First-principles data

Q: What does hybrid DFT (HSE06) give for the (010) surface of La4N2O3 (C2/m) (5.5 Å film)?
A: The computed band gap is 1.71 eV.

Q: What does rSCAN give for orthorhombic HfK₂H₄F₂ (#38)?
A: The mean electron mass is 1.76 m_e.

Task: estimate the DFT (r2SCAN) result for Na substituting for Sn in Cu2SnTe3 (Cm) (1 in 5).
Answer: lattice constant a 7.489 Å, lattice constant b 13.01 Å, lattice constant c 4.317 Å, mean distance from the doped site to its 4 nearest neighbours 2.944 Å and change in volume per atom -0.166 %

Q: What does hybrid DFT (HSE06) give for a neutral Zn-on-Ga antisite defect in tetragonal Ir-Zn-Ga compound IrZnGa₄ (#140) (24-atom host supercell, chemical potentials taken from the elemental phases) (remark: doubtful: it includes the strain energy of another functional's geometry)?
A: The defect formation energy is 0.33 eV.

Q: What does DFT-PBEsol give for an orthorhombic potassium sodium iodide K₂NaI₃(100) slab (#71) (9.5 Å thick)?
A: The ionization energy is 5.47 eV.

Q: What does r2SCAN+SOC give for a trigonal Pd-Ag compound Pd₂Ag₇(101̄0) slab (#162) (17.0 Å thick)?
A: The work function is 4.21 eV.

Task: estimate the SevenNet-0 (machine-learned potential) result for monoclinic Sc-Mn-Zn-Cd compound Sc₂Mn₃ZnCd₃ (#8).
Answer: volume 17.2 Å³/atom

Task: estimate the BEEF-vdW result for a neutral Zr vacancy (3-fold site) in Zr4InN3 (P63/mmc) (48-atom cell, from the pure elements) (remark: doubtful: it includes the strain energy of another functional's geometry).
Answer: defect formation energy 2.92 eV

Task: estimate the SCAN+rVV10 result for a Bi substitutional on Sn in cubic calcium tin oxide Ca₆SnO₈ (#225) (substitution level 1/4) (remark: doubtful: it includes the strain energy of another functional's geometry).
Answer: substitution energy 3.29 eV

Task: estimate the hybrid DFT (HSE06) result for a monoclinic Sr-Mg-Al compound Sr₃Mg₂Al₄(010) slab (#12) (4.8 Å thick) (remark: doubtful: it includes the strain energy of another functional's geometry).
Answer: surface energy 0.56 J/m2

Task: estimate the r2SCAN+D3(BJ) result for a neutral interstitial H atom in tetragonal niobium telluride Nb₂Te (#129) (supercell of 24 atoms).
Answer: density of states within about 0.4 eV of the Fermi level 0.610 states/eV per atom

Task: estimate the r2SCAN+SOC result for a neutral Ga-site vacancy (next to 6 Ga and 8 Rh) in orthorhombic Sc-Rh-Ga compound ScRh₄Ga₃ (#47) (supercell of 32 atoms).
Answer: density of states within about 0.4 eV of the Fermi level 0.270 states/eV per atom

Q: What does DFT (r2SCAN) give for a neutral Pt-on-Cu antisite (next to 4 Au, 6 Cu and 2 Pt) in Pt2Au2Cu3 (P-1) (28-atom cell)?
A: The density of states within about 0.4 eV of the Fermi level is 0.448 states/eV per atom.

Task: estimate the hybrid DFT (HSE06) result for a neutral Hf-site vacancy (12-fold site) in hexagonal Hf-Ga-Bi compound Hf₆GaBi₂ (#189) (27-atom host supercell, chemical potentials taken from the elemental phases) (remark: doubtful: it includes the strain energy of another functional's geometry).
Answer: defect formation energy 2.28 eV

Q: What does DFT (r2SCAN) give for a N substitutional on C (site 3 of 5) in monoclinic Si₆C₅Ge (#6) (substitution level 1/10)?
A: The substitution energy is 0.15 eV.

Task: estimate the DFT (LDA) result for a neutral Sb-on-As antisite defect (site 5 of 5) in monoclinic Al₅InAs₅Sb (#8) (36-atom host supercell, chemical potentials taken from the elemental phases) (remark: doubtful: it includes the strain energy of another functional's geometry).
Answer: defect formation energy 0.58 eV

Task: estimate the PET-MAD-S 1.6 (machine-learned potential) result for the (100) surface of Cu2InAlS4 (I-42m) (13.5 Å film).
Answer: surface energy 0.97 J/m2

Q: What does HISS give for a tetragonal MnSr₂TeO₆(100) slab (#87) (11.2 Å thick) (remark: not the ground state)?
A: The largest spin moment on one atom is 3.467 μB.

Q: What does DFT (r2SCAN) give for the (110) surface of B2 VRu (Pm-3m) (10.5 Å film)?
A: The surface energy is 2.44 J/m2.

Task: estimate the hybrid DFT (HSE06) result for orthorhombic lanthanum silver copper arsenide La₂AgCu₃As₄ (#21).
Answer: density of states within about 0.4 eV of the Fermi level 0.132 states/eV per atom

Q: What does r2SCAN+rVV10+SOC give for a neutral Ge-site vacancy in triclinic Sn₂GeTe₄ (#2) (supercell of 35 atoms)?
A: The density of states within about 0.4 eV of the Fermi level is 0.391 states/eV per atom.

Task: estimate the optB86b-vdW result for Si substituting for P (site 4 of 8) in TlP5 (Pmc21) (1 in 20).
Answer: computed widest gap near the Fermi level 0.264 eV and computed gap between filled and empty levels 0.000 eV

Q: What does hybrid DFT (HSE06) give for orthorhombic Rb₂Li₄SbBi (#25)?
A: The computed widest gap near the Fermi level is 1.094 eV and the computed gap between filled and empty levels is 1.094 eV.

Q: What does vdW-DF2 give for a rhombohedral Ir-Rh-Ni-Al compound IrRhNi₂Al₄(112̄0) slab (#166) (6.2 Å thick) (remark: doubtful: it includes the strain energy of another functional's geometry)?
A: The surface energy is 0.97 J/m2.

Task: estimate the DFT-PBEsol result for rhombohedral scandium germanide Sc₃Ge₂ (#148).
Answer: density of states within about 0.4 eV of the Fermi level 0.789 states/eV per atom

Q: What does r2SCAN+SOC give for La3Al4Ge2 (C2/m)?
A: The density of states within about 0.4 eV of the Fermi level is 0.353 states/eV per atom.

Task: estimate the DFT (r2SCAN) result for Fe substituting for Ni in Co2NiB (C2) (1 in 8) (remark: doubtful).
Answer: substitution energy -0.08 eV

Task: estimate the hybrid DFT (HSE06) result for an orthorhombic barium strontium germanide Ba₂SrGe₆(100) slab (#71) (4.7 Å thick) (remark: doubtful: this k-mesh is coarse for a metal).
Answer: ionization energy 3.05 eV

Task: estimate the DFT-PBEsol result for a Cl substitutional on Br in cubic perovskite YbCsBr₃ (substitution level 1/24).
Answer: substitution energy -0.35 eV

Task: estimate the r2SCAN-L result for a tetragonal cobalt platinum silicide Co₂PtSi₂(100) slab (#127) (16.5 Å thick) (remark: doubtful: it includes the strain energy of another functional's geometry).
Answer: surface energy 1.92 J/m2

Q: What does SevenNet-l3i5 (machine-learned potential) give for orthorhombic Ta-W-Mo compound TaW₅Mo₆ (#71)?
A: The lowest optical phonon at the zone centre (negative if imaginary) is 90.48 cm⁻¹.

Q: What does SevenNet-l3i5 (machine-learned potential) give for Zr4CoRu3Si4 (P-1) (remark: doubtful: it relaxed to a cell whose proportions differ from the given one's by over 8%)?
A: The bulk modulus is 179 GPa.